[HSE06] bixbyite indium sesquioxide (Ia-3), nickel incorporated on the indium sublattice, charge -1, spin 1, on the In site with 6 O at a mean 2.18 Å, about S6 symmetry, nucleus: In with 6 O at 2.11 to 2.25 Å, 3.81 Å from the atom with the most spin, mean of 6 alike (remark: the isotropic part lacks core polarization): isotropic part of the ¹¹⁵In hyperfine interaction = 5.59 MHz, anisotropic ¹¹⁵In hyperfine interaction constant b (A∥ = a + 2b) = 0.59 MHz
[r²SCAN on HSE06 geometries] monoclinic InGaZnO4 (indium gallium zinc oxide) (P2/m), complex formed by a zinc vacancy and a zinc vacancy, Ga and Zn ordered in rows, charge -1, spin 1/2, about C1 symmetry, nucleus: In with 5 O at 2.09 to 2.18 Å, 3.23 Å from the atom with the most spin (remark: the isotropic part lacks core polarization): isotropic part of the ¹¹⁵In hyperfine interaction = -7.00 MHz, anisotropic ¹¹⁵In hyperfine interaction constant b (A∥ = a + 2b) = 0.79 MHz